compound, space group, system, method, remark, result
GeSi8C3, Pmm2, "neutral Si on the C site (next to 1 C), 24 atoms/cell", r2SCAN, -, average DOS within approximately ±0.4 eV of the Fermi level 0.073 states/eV per atom
Sr2Pt4Zn3Al, P-4m2, -, PBEsol+SOC, -, average DOS within approximately ±0.4 eV of the Fermi level 0.344 states/eV per atom
Sc5Ge2Te2, Cmce, "As replacing Ge, substitution level 1/8", r2SCAN, -, average DOS within approximately ±0.4 eV of the Fermi level 0.795 states/eV per atom
Y5Ge3, P63/mcm, -, LDA, -, average DOS within approximately ±0.4 eV of the Fermi level 0.655 states/eV per atom
Pd, Fm-3m, "As substituting for Pd, 1 in 27", rMS-RPBEl, -, average DOS within approximately ±0.4 eV of the Fermi level 1.482 states/eV per atom
Mg4PdAg2, R-3m, "Cd replacing Ag, substitution level 1/8", HSEsol, -, average DOS within approximately ±0.4 eV of the Fermi level 0.275 states/eV per atom
Mg2Pt2ZnIn, P-4m2, -, MS-PBEl, doubtful, average DOS within approximately ±0.4 eV of the Fermi level 0.397 states/eV per atom; formation energy referenced to the F-43m phases of MgPtIn and MgPtZn 23.41 meV atom⁻¹
FeCo2Ga, Fm-3m, -, r2SCAN+rVV10, -, average DOS within approximately ±0.4 eV of the Fermi level 0.447 states/eV per atom; spin polarisation in the vicinity of the Fermi level -18.61 %; largest atomic spin magnetic moment 2.954 μB
Sc2InSe, R-3m, "Sn substituting for In, 1 in 7", r2SCAN+SOC, -, average DOS within approximately ±0.4 eV of the Fermi level 0.453 states/eV per atom
TaNbN, P-3m1, "Zr replacing Nb, substitution level 1/8", HSEsol, -, average DOS within approximately ±0.4 eV of the Fermi level 0.324 states/eV per atom
LaRh2P2, I4/mmm, -, PBEsol, -, average DOS within approximately ±0.4 eV of the Fermi level 0.390 states/eV per atom
Mg2TiSn, P4/mmm, -, optB88-vdW, -, average DOS within approximately ±0.4 eV of the Fermi level 0.666 states/eV per atom
URuGa5, P4/mmm, "neutral U-on-Ru antisite, 28-atom cell", PBEsol, doubtful, average DOS within approximately ±0.4 eV of the Fermi level 1.030 states/eV per atom; spin polarisation in the vicinity of the Fermi level 0.78 %; total spin moment m_s of the cell 0.691 μB; largest atomic spin magnetic moment 1.783 μB
HfTa3C2, P63/mmc, "neutral vacant C site, 48 atoms/cell", HSE06, -, average DOS within approximately ±0.4 eV of the Fermi level 0.463 states/eV per atom
LaPtCu4, F-43m, -, MS1, -, average DOS within approximately ±0.4 eV of the Fermi level 0.454 states/eV per atom
Cu5Si, Cm, "neutral Si on the Cu site (site 3 of 5), 36 atoms/cell", PBEsol, -, average DOS within approximately ±0.4 eV of the Fermi level 0.294 states/eV per atom